We ran strained cells' levels (r²SCAN, without spin-orbit coupling) on antiperovskite BiSr3N (temperature: 900, bands: hse06, carriers: holes, doping: 19) and found that its deformation potential constant for holes is 2.6 eV.
When monoclinic ordered Mg0.25Zn0.75Sb (P21) (temperature: 900, bands: hse06, carriers: holes, doping: 19) is calculated with strained cells' levels (r²SCAN, without spin-orbit coupling), the deformation potential constant for holes is 1.5 eV.
We ran strained cells' levels (r²SCAN, without spin-orbit coupling) on FeSi-type RuSi (P213) and found that its deformation potential constant for holes is 1.4 eV.
When Ag3Cu3P2S8 (P1) is calculated with strained cells' levels (r²SCAN, without spin-orbit coupling), the deformation potential constant for holes is 2.1 eV.
When monoclinic Sn4PbZnNa2 (Cc) (temperature: 600, bands: hse06, carriers: holes, doping: 19) is calculated with strained cells' levels (r²SCAN, without spin-orbit coupling), the deformation potential constant for holes is 2.7 eV.